## rhombohedral HgIn4As4Se (R3m, No. 160)
HSE06 with spin-orbit coupling where it matters, at 300 K results
m*_DOS,e (HSE06): 0.03 m_0

## chalcopyrite BeSnAs2 (I-42d, No. 122), carriers: electrons
HSE06 with spin-orbit coupling where it matters, at 300 K results
m*_DOS,e (HSE06): 0.69 m_0

## tetragonal Cd2SnSiP4 (I-4, No. 82), carriers: electrons
HSE06 with spin-orbit coupling where it matters, at 300 K results
m*_DOS,e (HSE06): 0.15 m_0

## Ag2BeSnS4 (I-42m)
HSE06 with spin-orbit coupling where it matters, at 300 K results
m*_DOS,e (HSE06): 0.24 m_0

## wurtzite-derived Zn3MoN4
HSE06 with spin-orbit coupling where it matters, at 300 K results
m*_DOS,e (HSE06): 3.75 m_0

## tetragonal ZnIn2Te4 (zinc indium telluride) (I-4, No. 82)
HSE06 with spin-orbit coupling where it matters, at 300 K results
m*_DOS,e (HSE06): 0.15 m_0

## monoclinic Li2SbF5 (Cm, No. 8)
HSE06 with spin-orbit coupling where it matters, at 300 K results
m*_DOS,e (HSE06): 3.03 m_0

## orthorhombic BiInO4 (Cmmm, No. 65)
HSE06 with spin-orbit coupling where it matters, at 300 K results
m*_DOS,e (HSE06): 0.15 m_0

## orthorhombic Ag2CdGeSe4 (Pna21, No. 33), carriers: electrons
HSE06 with spin-orbit coupling where it matters, at 300 K results
m*_DOS,e (HSE06): 0.12 m_0

## monoclinic Cu2ZnGeTeS3 (Cm, No. 8)
HSE06 with spin-orbit coupling where it matters, at 300 K results
m*_DOS,e (HSE06): 0.21 m_0

## AgAl3As2Se2 (P-4m2)
HSE06 with spin-orbit coupling where it matters, at 300 K results
m*_DOS,e (HSE06): 0.17 m_0

## olivine-type Mg2SnSe4
HSE06 with spin-orbit coupling where it matters, at 300 K results
m*_DOS,e (HSE06): 0.86 m_0

## cubic IrSbTe (P213, No. 198)
HSE06 with spin-orbit coupling where it matters, at 300 K results
m*_DOS,e (HSE06): 0.71 m_0

## BaZnO2 (P3121)
HSE06 with spin-orbit coupling where it matters, at 300 K results
m*_DOS,e (HSE06): 0.39 m_0

## tetragonal CaCdO2 (P4/mmm, No. 123), carriers: electrons
HSE06 with spin-orbit coupling where it matters, at 300 K results
m*_DOS,e (HSE06): 0.23 m_0

## rhombohedral MgCN2 (magnesium cyanamide) (R-3m, No. 166), carriers: electrons
HSE06 with spin-orbit coupling where it matters, at 300 K results
m*_DOS,e (HSE06): 2.05 m_0

## Cd2SnGeP4 (I-4)
HSE06 with spin-orbit coupling where it matters, at 300 K results
m*_DOS,e (HSE06): 0.10 m_0

## triclinic In3AsSe6 (P-1, No. 2)
HSE06 with spin-orbit coupling where it matters, at 300 K results
m*_DOS,e (HSE06): 0.47 m_0

## orthorhombic FeBrCl (Cmc21, No. 36), carriers: electrons
HSE06 with spin-orbit coupling where it matters, at 300 K results
remark: without spin-orbit coupling
m*_DOS,e (HSE06): 2.89 m_0